compound  symmetry  system  theory  remark  result
ReMoS3Te  Pm  -  r²SCAN+D3(BJ)  -  N(E) within ~0.2 eV of EF 0.586 states/eV per atom
In8Sn3 intermetallic  C2/m  (100) slab, d_slab = 15.3 Å  PBEsol  doubtful  N(E) within ~0.2 eV of EF 0.431 states/eV per atom
Mg3Y3Zn2Al intermetallic  P-62m  (10-10) slab, d_slab = 6.6 Å  LDA  -  N(E) within ~0.2 eV of EF 1.027 states/eV per atom
ordered Mg0.5Zn0.5Sc  P4/mmm  (110) slab, d_slab = 7.0 Å  PBEsol  -  N(E) within ~0.2 eV of EF 1.179 states/eV per atom
calcium copper phosphide (CaCuP2)  -  slab cut parallel to the (100) plane, around 10 Å in thickness, indices relative to the ordered structure's axes, outermost Ca exchanged for Sr  HSEsol  doubtful  N(E) within ~0.2 eV of EF 0.257 states/eV per atom
NbRuRhAl intermetallic  -  slab cut parallel to the (110) plane, thickness t ≈ 8 Å  r2SCAN  -  N(E) within ~0.2 eV of EF 0.557 states/eV per atom
Z-phase CrNbN  -  (110) slab, d_slab = 8.5 Å  PBEsol  -  N(E) within ~0.2 eV of EF 0.462 states/eV per atom
V3Al  Fm-3m  -  HSE06  -  N(E) within ~0.2 eV of EF 0.403 states/eV per atom; Fermi-surface average of vF 2.308 10⁵ m/s